DFT results

cubic perovskite RbMgH₃ / DFT-r2SCAN / fixed-lattice temperature coefficient of the bandgap dE_g/dT around 300 K using r2SCAN phonons -0.180 meV/K